DFT results

Task: estimate the HSE06 hybrid DFT result for the (11-20) surface of Pd2AuSi4 (space group R-3m) (9.7 Å film).
Answer: work function 4.56 eV